Task: estimate the PBEsol + harmonic transition-state theory on rescaled r2SCAN geometries and vibrations result for He migration by the interstitial mechanism in IrO2 (P42/mnm) (in the fastest direction, along [001]) (remark: not checked against measurements; rough, as the barrier is comparable to kT).
Answer: common logarithm of the diffusion constant in m² s⁻¹ at 100 °C -7.7, common logarithm of the diffusion constant in m² s⁻¹ at 400 °C -7.3, common logarithm of the diffusion constant in m² s⁻¹ at 800 °C -7.2, diffusion Ea (local Arrhenius slope, 400 °C) 0.06 eV and common logarithm of the diffusion frequency factor D₀ in m²/s at 400 °C -6.9

Task: estimate the PBEsol + harmonic transition-state theory on rescaled r2SCAN geometries and vibrations result for migration of the O interstitial in Ta₂C (tantalum hemicarbide) (P3̄m1, No. 164) ([001] direction, where diffusivity is lowest) (remark: not checked against measurements; one saddle of the network is mostly a move of host atoms, with an assumed prefactor).
Answer: common logarithm of the diffusion constant in m² s⁻¹ at 100 °C -65.7, common logarithm of the diffusion constant in m² s⁻¹ at 400 °C -38.7, common logarithm of the diffusion constant in m² s⁻¹ at 800 °C -26.2, diffusion Ea (local Arrhenius slope, 400 °C) 4.49 eV and common logarithm of the diffusion frequency factor D₀ in m²/s at 400 °C -5.1

Task: estimate the r2SCAN + harmonic transition-state theory result for Ar migration by the interstitial mechanism in RuSi (Pm-3m) (at rest Ar takes a site of Si and pushes that atom out) (remark: not checked against measurements; the small cell strains the interstitial, raising its energy; the small cell strains the saddle, raising its energy; most of the impurity would be trapped at vacancies, so a measured diffusivity would be lower).
Answer: common logarithm of the diffusion constant in m² s⁻¹ at 100 °C -29.4, common logarithm of the diffusion constant in m² s⁻¹ at 400 °C -19.7, common logarithm of the diffusion constant in m² s⁻¹ at 800 °C -15.3, diffusion Ea (local Arrhenius slope, 400 °C) 1.60 eV and common logarithm of the diffusion frequency factor D₀ in m²/s at 400 °C -7.8

Task: estimate the RPBE + harmonic transition-state theory on rescaled r2SCAN geometries and vibrations result for P migration by the interstitial mechanism in Al (Fm-3m) (remark: not checked against measurements; the barrier differs much at the rougher settings that chose the path; most of the impurity would be trapped at vacancies, so a measured diffusivity would be lower).
Answer: common logarithm of the diffusion constant in m² s⁻¹ at 100 °C -9.1, common logarithm of the diffusion constant in m² s⁻¹ at 400 °C -8.5, common logarithm of the diffusion constant in m² s⁻¹ at 800 °C -8.2, diffusion Ea (local Arrhenius slope, 400 °C) 0.10 eV and common logarithm of the diffusion frequency factor D₀ in m²/s at 400 °C -7.7

Q: What does RPBE + harmonic transition-state theory on rescaled r2SCAN geometries and vibrations give for He migration by the interstitial mechanism in TiAlN2 (I41/amd) (in the fastest direction, along [001]) (remark: not checked against measurements; most of the impurity would be trapped at vacancies, so a measured diffusivity would be lower)?
A: The common logarithm of the diffusion constant in m² s⁻¹ at 100 °C is -9.5, the common logarithm of the diffusion constant in m² s⁻¹ at 400 °C is -8.3, the common logarithm of the diffusion constant in m² s⁻¹ at 800 °C is -7.7, the diffusion Ea (local Arrhenius slope, 400 °C) is 0.21 eV and the common logarithm of the diffusion frequency factor D₀ in m²/s at 400 °C is -6.7.

Task: estimate the RPBE + harmonic transition-state theory on rescaled r2SCAN geometries and vibrations result for migration of the F interstitial in CoSi₂ (cobalt disilicide) (Fm3̄m, No. 225) (remark: not checked against measurements; reaching this path from the most stable site may cost more).
Answer: common logarithm of the diffusion constant in m² s⁻¹ at 100 °C -26.3, common logarithm of the diffusion constant in m² s⁻¹ at 400 °C -17.9, common logarithm of the diffusion constant in m² s⁻¹ at 800 °C -14.0, diffusion Ea (local Arrhenius slope, 400 °C) 1.39 eV and common logarithm of the diffusion frequency factor D₀ in m²/s at 400 °C -7.5

Task: estimate the r2SCAN+rVV10 + harmonic transition-state theory on rescaled r2SCAN geometries and vibrations result for migration of the Ar interstitial in RuO₂ (ruthenium dioxide) (P4₂/mnm, No. 136) (in the direction of most rapid transport, [001]) (remark: not checked against measurements; run without spin, though r2SCAN would give the crystal moments; the small cell strains the interstitial, raising its energy; most of the impurity would be trapped at vacancies, so a measured diffusivity would be lower; reaching this path from the most stable site may cost more).
Answer: common logarithm of the diffusion constant in m² s⁻¹ at 100 °C -14.6, common logarithm of the diffusion constant in m² s⁻¹ at 400 °C -11.5, common logarithm of the diffusion constant in m² s⁻¹ at 800 °C -10.1, diffusion Ea (local Arrhenius slope, 400 °C) 0.50 eV and common logarithm of the diffusion frequency factor D₀ in m²/s at 400 °C -7.7

Task: estimate the r2SCAN + harmonic transition-state theory result for migration of the C interstitial in NiSi₂ (nickel disilicide) (Fm3̄m, No. 225) (remark: not checked against measurements; most of the impurity would be trapped at vacancies, so a measured diffusivity would be lower).
Answer: common logarithm of the diffusion constant in m² s⁻¹ at 100 °C -13.8, common logarithm of the diffusion constant in m² s⁻¹ at 400 °C -10.6, common logarithm of the diffusion constant in m² s⁻¹ at 800 °C -9.2, diffusion Ea (local Arrhenius slope, 400 °C) 0.52 eV and common logarithm of the diffusion frequency factor D₀ in m²/s at 400 °C -6.7

Task: estimate the PBEsol + harmonic transition-state theory on rescaled r2SCAN geometries and vibrations result for a single C atom inserted into amorphous W₂N (mean of per-cell values, not corrected for tunneling) (remark: not checked against measurements; the glass itself settled at a site, which makes this unsure; a most stable site has a host atom moved to another place, and a lower one may have been missed; for H in metallic glasses such barriers are mostly above the measured ones; a learned potential made the glass; may be off by several orders of magnitude).
Answer: decadic logarithm of the 25 °C diffusion constant in m²/s -57.6, decadic logarithm of the 100 °C diffusion constant in m²/s -47.3 and decadic logarithm of the 400 °C diffusion constant in m²/s -29.1

Task: estimate the r2SCAN + harmonic transition-state theory result for an extra O atom in amorphous Ni50Ta50 (mean over cells, no tunneling) (remark: not checked against measurements; the glass itself settled at a site, which makes this unsure; a most stable site has a host atom moved to another place, and a lower one may have been missed; for H in metallic glasses such barriers are mostly above the measured ones; a learned potential made the glass; may be off by several orders of magnitude).
Answer: decadic logarithm of the 25 °C diffusion constant in m²/s -42.3, decadic logarithm of the 100 °C diffusion constant in m²/s -35.1 and decadic logarithm of the 400 °C diffusion constant in m²/s -22.4

Q: What does r2SCAN + harmonic transition-state theory give for migration of the F interstitial in MoSi₂ (molybdenum disilicide) (I4/mmm, No. 139) (easiest diffusion direction, lying in (001)) (remark: not checked against measurements; most of the impurity would be trapped at vacancies, so a measured diffusivity would be lower)?
A: The common logarithm of the diffusion constant in m² s⁻¹ at 100 °C is -13.9, the common logarithm of the diffusion constant in m² s⁻¹ at 400 °C is -10.6, the common logarithm of the diffusion constant in m² s⁻¹ at 800 °C is -9.1, the diffusion Ea (local Arrhenius slope, 400 °C) is 0.55 eV and the common logarithm of the diffusion frequency factor D₀ in m²/s at 400 °C is -6.5.